Calculated properties

We ran HISS on Cd2 P4 Si1 Sn1 [#82] (on the lattice of Hg2SnSiP4) and found that its calculated band gap E_g is 2.4 eV.

When Ni2 Ru1 Ti1 [#123] is calculated with PBEsol, the lowest optical phonon frequency at Γ (imaginary shown as negative) is 186.9 cm-1, the e-ph resistivity at 300 K (I ∥ ab) is 28.54 μΩ·cm, the c-axis resistivity due to electron-phonon scattering at 300 K is 17.74 μΩ·cm, the electron-phonon coupling strength λ is 0.400 and the mean free path of electrons at 300 K is 3.882 nm.

We ran PET-OMat-S (machine-learned potential) on CdMgZnTe3 [Cc] and found that its mean atomic volume is 33 Å³ per atom.

We ran r2SCAN+D4 on Cd3 Hg2 S4 Te1 [#44] and found that its calculated lowest direct bandgap is 0.295 eV.